Formula & Theory & Seebeck coefficient α at 900 K without doping [μV/K] \\
\hline
chalcopyrite zinc silicon arsenide & r2SCAN + spin-orbit coupling & -130 \\